Computed values

Co3Pd in Imm2 (non-spin-polarized) was studied in r2SCAN meta-GGA, where its DOS near E_F (about ±0.4 eV) equals 2.503 states/eV per atom.
Nb2WMoS8 in Pmm2 (on the lattice of Nb2WMoSe8) was studied in r2SCAN meta-GGA (remark: doubtful: the average over energy may be far from the value at the Fermi level itself, and can even change the other way), where its DOS near E_F (about ±0.4 eV) equals 0.388 states/eV per atom.